Computed values

non-crystalline In-Zn oxide of metal composition In:Zn = 1:3, O atom (bonded to 1 In and 3 Zn at 1.96 to 2.13 Å) (the lower in coupling of 2 such), defect-free, quenched sample 4 / HSE06 on r²SCAN geometries (remark: such values missed their lab check; a learned potential made the glass) / ¹⁷O quadrupole coupling constant (C_Q) -3.80 MHz
β-Si3N4(0001) with 6.0 NH2 and 6.0 NH per nm², reaction N-H* + N-Si(SiCl3)Cl2* → (N)2Si(SiCl3)Cl* + HCl (later ligand exchange; following N-H* + Si2Cl6 → N-Si(SiCl3)Cl2* + HCl; the grafted Si is bonded to one NH of the surface; SiCl3 = trichlorosilyl), 1.50 nm² cell / transition-state theory on HSE06-D3(BJ)//r²SCAN+rVV10 (remark: r2SCAN+rVV10 missed its lab check on barriers; may be largely strain; the products lie above the transition state; the saddle may be that of another motion) / log10 of the rate constant in s⁻¹ at 100 °C -6.4 / log10 of the rate constant in s⁻¹ at 200 °C -2.1 / log10 of the rate constant in s⁻¹ at 300 °C 0.8 / log10 of the rate constant in s⁻¹ at 400 °C 2.8
(101)-oriented α-cristobalite SiO2 with a single-silanol surface concentration of 4.9 × 10¹⁴ cm⁻², Zn atom (bonded to 2 Cl, and to 2 O of the surface) of intact adsorbed ZnCl2, coverage 0.61 per nm² / r²SCAN on r²SCAN+rVV10 geometries / Q_Bader of Zn (ground state) 1.23 e / final-state Bader charge of Zn, including the core-hole charge 1.81 e / increase in the adsorbate's Bader electron population with the core hole (an overestimate of the charge transfer) 0.16
amorphous Ga2O3, Ga atom (neighbours O at 1.83, 1.86, 1.87 and 1.87 Å; nearest metal Ga at 2.78 Å; 4.01 Å from the defect) at an O vacancy (charge +1; the missing O was bonded to 3 Ga; nearest metals Ga at 1.7 Å, Ga at 2.0 Å, Ga at 2.3 Å, Ga at 3.1 Å and Ga at 3.6 Å) / LAK on r²SCAN geometries (remark: not checked against measurements; a learned potential made the glass; the isotropic part lacks core polarization; this form is never the stable one in HSE06) / ⁶⁹Ga isotropic HFC constant 90.0 MHz / principal hyperfine parameter Aii(⁶⁹Ga), smallest by absolute value 87.0 MHz / intermediate-magnitude principal value of the ⁶⁹Ga hyperfine tensor 88.0 MHz / principal value of A(⁶⁹Ga) with the largest magnitude 96.0 MHz
InGaZnO4 (No. 10), zinc-hafnium pair (Zn_Ga–Hf_In), Ga and Zn ordered in rows, charge 0, on the In site with 6 O at 2.17 to 2.23 Å, atom: O with 3 Zn at 1.96 to 2.00 Å and 1 Hf at 2.22 Å, 2.0 Å from the defect / HSE06 ΔSCF on r²SCAN geometries (remark: such values missed their lab check) / O 1s XPS chemical shift vs. the equivalent site in the defect-free crystal -0.47 eV / ΔEB(O 1s) relative to the perfect-crystal O site average -0.41 eV
the reaction CH3C(O)N* → CH2C(O)N* + H* on Cu(111) / RPBE//rev-vdW-DF2 (remark: not checked against measurements) / reaction energy with each species adsorbed separately 1.62 eV
monoclinic HfO2, sulfur substitutional on oxygen, on the O site with 3 Hf neighbours at a mean 2.08 Å, net spin 0 μB at charge +2 and 1 μB at charge +1 / hybrid DFT (HSE06) (remark: it has rearranged away from the named sites; one charge is never the lowest (negative U)) / generalized coordinate change ΔQ, charge states +2/+1 4.21 amu^½ Å / largest shift in atomic position between the relaxed +2 and +1 charge states 0.40 Å
pristine iridium (111) substrate, F atom (bonded to S; F-S 1.57 Å; one of 2 alike) of intact adsorbed SF4, coverage 0.98 per nm² / RPBE ΔSCF on r²SCAN+rVV10 geometries (remark: not checked against measurements; at best metastable, as a reacted form is lower) / F 1s core-electron binding energy (CEBE) shift vs. isolated SF4 (F attached to S, 1.56 Å from the adjacent heavy atom), with the work function of the surface without adsorbate added -3.19 eV
Si dangling bond back-bonded to three Si atoms near the Al2O3/Si(001) interface, 0.9 Å into the Si from interface 1, the upper (001) face of Si against Al2O3, total charge 0, reaction: Si• + HF → Si-F + H / r²SCAN+rVV10 (remark: one path at one site in one model; the released atom ends up bonded, not free; more than one step, with one saddle converged; not checked against measurements) / energy at the top of the minimum-energy path relative to the unreacted neutral dangling bond and isolated HF -0.04 eV
wurtzite AlN (P63mc), interstitial H, net spin 1 μB at charge 0 and 0 μB at charge -1 / DD-r²SCAN + one-dimensional multiphonon theory with HSE06 coupling (remark: one charge is never the lowest (negative U); other routes probably dominate; such values missed their lab check badly, and real capture can be far faster) / hole capture cross section by direct multiphonon emission at 300 K for the defect in charge state -1 4.2e-21 cm²
monoclinic ZrO2 (P21/c), Fe on Zr's site, charge -1, spin 5/2, about C1 symmetry, nucleus: Zr with 7 O at 2.03 to 2.31 Å, 3.83 Å from the atom with the most spin / hybrid DFT (HSE06) / Voronoi spin population of the atom 0.010 electrons / l = 0 projected spin population in the atom's PAW sphere 0.003 electrons / spin-up minus spin-down p occupation in the atom's PAW sphere 0.001 electrons / Nd↑ − Nd↓ in the atom's PAW sphere 0.007 electrons
H transfer to the surface, AlH2(N(CH3)3)* → AlH(N(CH3)3)* + H*, on Al-terminated Al3Ta(110) / rev-vdW-DF2 (remark: this method missed its lab check; the saddle is mainly another motion than the bond's breaking; the top lies below the separated reactants or products) / forward barrier Ea,fwd, referenced to the adsorbed reactant 0.46 eV
Ni in place of one Ru atom 4.6 Å below the Ru(10-10) surface / r²SCAN+rVV10 on rescaled rev-vdW-DF2 geometries (remark: the same calculation in rev-vdW-DF2 missed its lab check on pure metals) / substitution energy relative to bulk Ru and ferromagnetic bulk Ni 0.39 eV
bare (100)-oriented silicon surface with asymmetric dimers in a primitive (2×2) pattern, Cl atom (bonded to In) of intact adsorbed InCl3, coverage 0.85 per nm² / r²SCAN ΔSCF on r²SCAN+rVV10 geometries (remark: its lab check passed, but had no case like this; partly dissociated, with a bond stretched by over 18%; at best metastable, as a reacted form is lower; a charge-transfer final state, so the main line may lie higher) / binding energy Eb of the chlorine 2p3/2 level with respect to the vacuum level of the surface without adsorbates (calibrated to one measured line) 202.90 eV
amorphous In-Ga-Zn oxide (In:Ga:Zn = 5:1:3), In atom (bonded to 5 O at 2.09 to 2.18 Å), defect-free, quenched sample 3 / LAK on r²SCAN geometries (remark: such values missed their lab check, which had only other elements; a learned potential made the glass) / ¹¹⁵In NMR quadrupolar coupling parameter C_Q 251 MHz
bare Pt(111), reaction Ru(dmbd)(CO)3 → C9H9O3Ru* + H* (dissociative adsorption; dmbd = 2,3-dimethylbutadiene), 1.07 nm² cell / r²SCAN+rVV10 (remark: its electronic state is in doubt) / TS bond length of the H–C bond that is cleaved 1.47 Å / νi(TS), lower bound 1002 cm⁻¹